First-principles data

PBEsol+SOC gives CoPt7Ge2 (Cm) (remark: doubtful) a density of states within about 0.2 eV of the Fermi level of 0.828 states/eV per atom. HSE06 gives the Ti-Ir-Cu compound TiIrCu2 (#123) a density of states within about 0.2 eV of the Fermi level of 0.554 states/eV per atom and a mean Fermi velocity of 3.737 10⁵ m/s. LDA predicts that the Zr-V compound ZrV (#129) has a density of states within about 0.2 eV of the Fermi level of 1.160 states/eV per atom and a mean Fermi velocity of 2.716 10⁵ m/s. WC gives iron monoboride (#187) (biaxial ε∥ = +1.5%, (11-20) plane) a density of states within about 0.2 eV of the Fermi level of 0.458 states/eV per atom and a mean Fermi velocity of 3.511 10⁵ m/s. r2SCAN predicts that the Ag-Cu-Sn compound AgCu4Sn (#216) has a density of states within about 0.2 eV of the Fermi level of 0.379 states/eV per atom. r2SCAN gives CuPtF6 (copper platinum fluoride) (#148) (uniaxial strain ∥ [0001]: +1%) a density of states within about 0.2 eV of the Fermi level of 0.646 states/eV per atom, a spin polarisation near the Fermi level of -100 %, a largest spin moment on one atom of 0.792 μB, an energy relative to the unstrained cell of 0.204 meV/atom and a uniaxial stress, positive in tension of 0.575 GPa. r²SCAN+SOC gives Zr3Te5Se (#146) a density of states within about 0.2 eV of the Fermi level of 0.228 states/eV per atom. LDA predicts that WTi2Si6 (tungsten titanium silicide) (#21) (with the lattice vectors of WMo2Si6) has a density of states within about 0.2 eV of the Fermi level of 0.296 states/eV per atom.